Crystal, Space group, Functional, Density [g/cm³], Mean distance to the nearest neighbour [Å], Lattice constant a [Å], Lattice constant c [Å], Mean distance from the Cu site to its 12 nearest neighbours [Å]
tetragonal Ir2RhCu, #119, r²SCAN, 16.98, 2.667, 3.772, 7.576, 2.671